Calculated properties

[HSE06 with spin–orbit coupling] triclinic Pb2AuI7 (space group P-1, no. 2), mobile holes (h⁺): (PF/τ)_max (300 K) = 11 ×10¹⁰ W/(m K² s), (PF/τ)_max (600 K) = 23 ×10¹⁰ W/(m K² s), (PF/τ)_max (900 K) = 29 ×10¹⁰ W/(m K² s)
[r2SCAN with spin–orbit coupling] CIPS (CIPS), mobile electrons: max. power factor/τ (Seebeck magnitude ≥ 100 μV/K, T = 300 K) = 2.7 ×10¹⁰ W/(m K² s)
[r2SCAN with spin–orbit coupling] orthorhombic BiSbTe (space group Pnma, no. 62), mobile holes (h⁺) (remark: The undoped crystal's own electrons and holes change the coefficient by 10 μV/K or more up to 10²⁰ per cm³ at 300 K, up to 10²⁰ at 600 K and up to 10²¹ at 900 K, and the second set's often at heavier doping and lower temperature too. Those values, of which some even have their sign reversed, hang on the overlap, and on giving electrons and holes the same relaxation time. r2SCAN can close a real gap. HSE06 gives these bands no gap): (PF/τ)_max (300 K) = 5.0 ×10¹⁰ W/(m K² s), (PF/τ)_max (600 K) = 8.1 ×10¹⁰ W/(m K² s), (PF/τ)_max (900 K) = 13 ×10¹⁰ W/(m K² s)
[r2SCAN with spin–orbit coupling] tetragonal Ti2Pt2GaSb (space group I-42d, no. 122), mobile electrons (remark: The undoped crystal's own electrons and holes change the coefficient by 10 μV/K or more up to 10¹⁹ per cm³ at 900 K, and the second set's often at heavier doping and lower temperature too. Those values hang on the gap, and on giving electrons and holes the same relaxation time. HSE06 gives these bands a gap of 1.34 eV): (PF/τ)_max (300 K) = 9.8 ×10¹⁰ W/(m K² s), (PF/τ)_max (600 K) = 23 ×10¹⁰ W/(m K² s), (PF/τ)_max (900 K) = 33 ×10¹⁰ W/(m K² s)
[r2SCAN with spin–orbit coupling] monoclinic AsSeS (space group C2/m, no. 12), mobile electrons (remark: The undoped crystal's own electrons and holes change the coefficient by 10 μV/K or more up to 10¹⁹ per cm³ at 600 K and up to 10²⁰ at 900 K, and the second set's often at heavier doping and lower temperature too. Those values hang on the gap, and on giving electrons and holes the same relaxation time. r2SCAN usually makes a gap too narrow. HSE06 gives these bands a gap of 0.69 eV): max. power factor/τ (Seebeck magnitude ≥ 100 μV/K, T = 300 K) = 4.8 ×10¹⁰ W/(m K² s), max. power factor/τ (Seebeck magnitude ≥ 100 μV/K, T = 600 K) = 17 ×10¹⁰ W/(m K² s), max. power factor/τ (Seebeck magnitude ≥ 100 μV/K, T = 900 K) = 38 ×10¹⁰ W/(m K² s)
[r2SCAN with spin–orbit coupling] orthorhombic LaBS3 (space group Pna2_1, no. 33), mobile electrons: (PF/τ)_max (300 K) = 17 ×10¹⁰ W/(m K² s), (PF/τ)_max (600 K) = 21 ×10¹⁰ W/(m K² s), (PF/τ)_max (900 K) = 21 ×10¹⁰ W/(m K² s)
[r2SCAN with spin–orbit coupling] orthorhombic Li2PdO2 (space group Immm, no. 71), mobile holes (h⁺): (PF/τ)_max (300 K) = 27 ×10¹⁰ W/(m K² s), (PF/τ)_max (600 K) = 52 ×10¹⁰ W/(m K² s), (PF/τ)_max (900 K) = 66 ×10¹⁰ W/(m K² s)
[r2SCAN with spin–orbit coupling] orthorhombic KNaTe (space group Pnma, no. 62), mobile holes (h⁺): (PF/τ)_max (300 K) = 6.6 ×10¹⁰ W/(m K² s), (PF/τ)_max (600 K) = 14 ×10¹⁰ W/(m K² s), (PF/τ)_max (900 K) = 18 ×10¹⁰ W/(m K² s)